Computed values

TiHfSe3 (space group No. 11); SevenNet-l3i5 (machine-learned potential); incompressibility: 51 GPa